DFT results

H-covered InP(001)-2×2, reaction Zn(CH3)2(g) + H* → ZnCH3* + CH4(g) (exchange with a surface group; the molecule's C atom bonds to the surface group's H atom, and the rest of the molecule stays on the surface) at a surface P atom, one H on each dimer, 1.39 nm² cell by transition-state theory on RPBE//r2SCAN+rVV10 (remark: not checked against measurements) -> base-10 logarithm of the per-site rate (s⁻¹, per free site) of barrier crossing from the gas at 1 Torr and 400 °C -8.0, base-10 logarithm of the per-site rate (s⁻¹, per free site) of barrier crossing from the gas at 1 Torr and 550 °C -6.1, base-10 logarithm of the per-site rate (s⁻¹, per free site) of barrier crossing from the gas at 1 Torr and 700 °C -4.8
OsAl (Pm-3m), (C_i–V_Os) defect complex by DFT (PBEsol) (remark: not checked against measurements) -> defect formation energy relative to the lowest-energy C site at the Os-rich limit where a native defect becomes spontaneous 1.94 eV, defect formation energy relative to the lowest-energy C site at the Al-rich limit where a native defect becomes spontaneous 0.87 eV, formation energy relative to the most stable C site, at the midpoint of the chemical potential range 1.41 eV